compound & space group & case & lab value & theory & result \\
\hline
actinium ruthenium tin hydride (Ac2Ru2Sn4H) & Pm, monoclinic & spin polarization neglected & - & r2SCAN & D_calc 8.65 g cm⁻³; cohesive energy of the solid 4.31 eV atom⁻¹; DOS at EF 0.415 per eV per atom \\
NaLa16Cu15O16S16 & I-42m, tetragonal & - & - & HSE06 & D_calc 6.00 g cm⁻³ \\
LaRhGe & Pnma & - & - & r2SCAN & D_calc 7.79 g cm⁻³; formation energy ΔEcp relative to the most competing phases 47 meV/atom; cohesive energy of the solid 5.35 eV atom⁻¹; DOS at EF 0.26 per eV per atom \\
KSrSb & P63/mmc & - & - & r2SCAN+rVV10 & D_calc 3.97 g cm⁻³; formation energy ΔEcp relative to the most competing phases -46 meV/atom; cohesive energy of the solid 2.88 eV atom⁻¹ \\
K2Pb2S3 & I213 & - & - & r2SCAN & D_calc 4.35 g cm⁻³; cohesive energy of the solid 3.27 eV atom⁻¹ \\
calcium lanthanum hydride (CaLa3H11) & Pm-3m, cubic & - & - & r2SCAN & D_calc 4.49 g cm⁻³; formation energy ΔEcp relative to the most competing phases 23 meV/atom; cohesive energy of the solid 3.30 eV atom⁻¹ \\
Na3VS4 & P-421c & - & - & r2SCAN & D_calc 2.35 g cm⁻³; formation energy ΔEcp relative to the most competing phases 22 meV/atom; cohesive energy of the solid 3.69 eV atom⁻¹ \\
nickel vanadium sulfide (Ni3VS4) & P-43m, cubic & - & - & PBE & D_calc 4.01 g cm⁻³; formation energy ΔEcp relative to the most competing phases -37 meV/atom; cohesive energy of the solid 4.61 eV atom⁻¹; DOS at EF 0.86 per eV per atom \\
PtBe & Pm-3m & - & - & r2SCAN & D_calc 14.96 g cm⁻³; formation energy ΔEcp relative to the most competing phases -23 meV/atom; cohesive energy of the solid 5.50 eV atom⁻¹; DOS at EF 0.41 per eV per atom \\
rubidium potassium indium oxide (Rb2K2In2O3) & P-1, triclinic & - & - & optB86b-vdW & D_calc 3.96 g cm⁻³; formation energy ΔEcp relative to the most competing phases 3 meV/atom \\
Na2EuYb2 intermetallic & P-3m1, trigonal & - & - & r2SCAN+rVV10 & D_calc 4.86 g cm⁻³; formation energy ΔEcp relative to the most competing phases 86 meV/atom; cohesive energy of the solid 1.76 eV atom⁻¹; DOS at EF 1.05 per eV per atom \\
TcNi3Ge4 & Pm & - & - & r2SCAN & D_calc 8.45 g cm⁻³; formation energy ΔEcp relative to the most competing phases 38 meV/atom; cohesive energy of the solid 4.68 eV atom⁻¹; DOS at EF 0.30 per eV per atom \\
Dy5Pd2Al intermetallic & I4/mcm, tetragonal & - & - & r2SCAN & D_calc 8.74 g cm⁻³; formation energy ΔEcp relative to the most competing phases 32 meV/atom; DOS at EF 0.92 per eV per atom \\
Cs2KH3 & P4/mmm & - & - & r2SCAN+rVV10 & D_calc 3.52 g cm⁻³; cohesive energy of the solid 1.85 eV atom⁻¹ \\
zirconium thallium boride (Zr2Tl2B) & P-3m1, trigonal & - & - & r2SCAN & D_calc 9.47 g cm⁻³; formation energy ΔEcp relative to the most competing phases 39 meV/atom; cohesive energy of the solid 4.72 eV atom⁻¹; DOS at EF 0.29 per eV per atom \\
Pt5Cu3Zn2 & R-3m & - & - & r2SCAN & D_calc 15.80 g cm⁻³; formation energy ΔEcp relative to the most competing phases 7 meV/atom; cohesive energy of the solid 4.67 eV atom⁻¹; DOS at EF 0.20 per eV per atom \\
titanium indium nitride (Ti2In2N) & P-3m1, trigonal & - & - & r2SCAN & D_calc 6.89 g cm⁻³; formation energy ΔEcp relative to the most competing phases 123 meV/atom; cohesive energy of the solid 4.64 eV atom⁻¹; DOS at EF 0.84 per eV per atom \\
Hf2Bi intermetallic & I4/mmm, tetragonal & - & - & r2SCAN+rVV10 & D_calc 13.90 g cm⁻³; formation energy ΔEcp relative to the most competing phases 36 meV/atom; cohesive energy of the solid 5.51 eV atom⁻¹; DOS at EF 0.70 per eV per atom \\
tantalum nitride (Ta4N5) & I4/m, tetragonal & - & - & r2SCAN & D_calc 13.12 g cm⁻³; formation energy ΔEcp relative to the most competing phases 52 meV/atom; cohesive energy of the solid 7.47 eV atom⁻¹; DOS at EF 0.16 per eV per atom \\
Na3LuBr6 & C2 & - & - & r2SCAN+rVV10 & D_calc 4.07 g cm⁻³; formation energy ΔEcp relative to the most competing phases 5 meV/atom; cohesive energy of the solid 3.59 eV atom⁻¹ \\
TlBiO2(NO3)2 & I2_12_12_1, orthorhombic & - & - & r2SCAN+rVV10 & D_calc 6.65 g cm⁻³; formation energy ΔEcp relative to the most competing phases 26 meV/atom; cohesive energy of the solid 3.76 eV atom⁻¹ \\
CuSe3I & Pmna, orthorhombic & - & - & r2SCAN+rVV10 & D_calc 5.33 g cm⁻³; formation energy ΔEcp relative to the most competing phases -2 meV/atom; cohesive energy of the solid 2.85 eV atom⁻¹ \\
zircon-type HfSiO4 & - & - & density 6.976 g/cm³ (hafnon, zircon type, from X-ray cell) & r2SCAN & D_calc 6.97 g cm⁻³; formation energy ΔEcp relative to the most competing phases -41 meV/atom \\
Na2Al2Si3O10 & P-1, triclinic & - & - & r2SCAN & D_calc 3.26 g cm⁻³; formation energy ΔEcp relative to the most competing phases 27 meV/atom; cohesive energy of the solid 6.01 eV atom⁻¹ \\
europium copper arsenide (Eu2Cu4As5) & I4/mmm, tetragonal & - & - & r2SCAN & D_calc 7.49 g cm⁻³; formation energy ΔEcp relative to the most competing phases 24 meV/atom; cohesive energy of the solid 3.69 eV atom⁻¹; DOS at EF 0.57 per eV per atom \\
Sr2Pt2Zn intermetallic & Immm, orthorhombic & - & - & PBE & D_calc 8.75 g cm⁻³; cohesive energy of the solid 3.86 eV atom⁻¹; DOS at EF 0.45 per eV per atom \\
TlBi intermetallic & Pm-3m, cubic & - & - & r2SCAN & D_calc 11.13 g cm⁻³; formation energy ΔEcp relative to the most competing phases 145 meV/atom; cohesive energy of the solid 2.06 eV atom⁻¹; DOS at EF 0.58 per eV per atom \\
dysprosium magnesium silicide (DyMgSi) & Pnma, orthorhombic & - & - & r2SCAN & D_calc 5.57 g cm⁻³; formation energy ΔEcp relative to the most competing phases 70 meV/atom; DOS at EF 0.52 per eV per atom \\
potassium thallium uranium oxide (K2Tl10U3O15) & Cm, monoclinic & - & - & r2SCAN & D_calc 8.63 g cm⁻³; formation energy ΔEcp relative to the most competing phases 21 meV/atom; cohesive energy of the solid 4.64 eV atom⁻¹ \\
Ba3GeO5 & I4/mcm & - & Ba3GeO5 (tetragonal): density 5.79 g/cm³ & r2SCAN & D_calc 6.02 g cm⁻³; formation energy ΔEcp relative to the most competing phases -9 meV/atom; cohesive energy of the solid 5.42 eV atom⁻¹ \\
Ba2EuO3 & P-3m1 & - & - & r2SCAN & D_calc 6.82 g cm⁻³; formation energy ΔEcp relative to the most competing phases 25 meV/atom; cohesive energy of the solid 5.29 eV atom⁻¹; DOS at EF 0.57 per eV per atom \\
scandium germanide (ScGe) & Cmcm, orthorhombic & - & - & r2SCAN & D_calc 5.12 g cm⁻³; formation energy ΔEcp relative to the most competing phases -41 meV/atom; cohesive energy of the solid 4.85 eV atom⁻¹; DOS at EF 0.47 per eV per atom \\